When a Ga atom (bonded to 4 O; 3.00 Å from the defect) at an O vacancy (charge +2; the missing O was bonded to 1 In, 1 Ga and 1 Zn; nearest metals In at 2.4 Å, Zn at 2.5 Å, Ga at 3.0 Å, Ga at 3.4 Å and Zn at 3.8 Å) in amorphous InGaZnO4 of low density (4.75 g/cm³) is calculated with LAK on r2SCAN geometries (remark: such values missed their lab check; a learned potential made the glass; includes a lasting rearrangement of the glass), the nuclear quadrupole coupling constant C_Q of ⁷¹Ga is -8.6 MHz.

When a Ga atom (bonded to 4 O; 3.22 Å from the defect) at an O vacancy holding one H (charge -1; as H on metal; the missing O was bonded to 1 In and 2 Ga; nearest metals Ga at 1.7 Å, In at 1.8 Å, Ga at 2.3 Å, Ga at 3.2 Å and Ga at 3.3 Å) in amorphous In-Ga-Zn oxide (In:Ga:Zn = 1:4:1) is calculated with r²SCAN (remark: such values missed their lab check; a learned potential made the glass; metals trap two of the electrons, and in HSE06 such forms are almost never as stable as charge +1), the nuclear quadrupole coupling constant C_Q of ⁷¹Ga is -13.0 MHz and the EFG asymmetry parameter η is 0.45.